Simulation summary

HSE06 predicts that YbPdF$_4$ [I4/mcm, no. 140] has a calculated E$_g$ of 2.01 eV.
HSE06 gives Ag3FeO4 [I-42m] a calculated E$_g$ of 0.00 eV.